DFT results

Pb2TiSnO6 [Pmm2] | DFT (PBE) | lattice constant a: 4.034 Å | lattice constant b: 8.003 Å | lattice constant c: 4.277 Å | density: 8.141 g/cm³ | mean distance to the nearest neighbour: 2.065 Å | shortest distance from Sn to its first shell of neighbours: 2.030 Å